r2SCAN ΔSCF predicts that a Zn atom (neighbours O at 1.89 and 1.99 Å; H at 1.57 Å; nearest metal Zn at 2.94 Å; 1.57 Å from the defect) at an O vacancy holding one H (charge +1; as H on metal; the missing O was bonded to 1 Ga and 2 Zn; nearest metals Zn at 1.8 Å, Zn at 2.6 Å, Ga at 3.5 Å, Zn at 3.6 Å and Zn at 3.6 Å) in a-InGaZnO4 (remark: not checked against measurements; a learned potential made the glass; includes a lasting rearrangement of the glass; without the cell's charged background, about 0.2 eV higher per unit of positive charge) has a Zn 2p core-level shift (CLS) from the mean Zn binding energy in the pristine film of 1.09 eV.
HSE06 ΔSCF predicts that a Zn atom (bonded to 4 O at 1.88 to 2.16 Å; 6.1 Å into the amorphous InGaZnO4 from the interface) in a stack of a-HfO2/a-InGaZnO4 stack (remark: atoms' shifts narrowly missed their lab check; one small model of the interface) has a Zn 2p binding energy shift relative to the average inside the amorphous InGaZnO4 of 0.38 eV.